When InGaTe2 (space group P-6m2) (+1.6% biaxial strain in the (0001) plane, other dimensions held) is calculated with r2SCANh, the calculated Eg (direct) is 0.881 eV.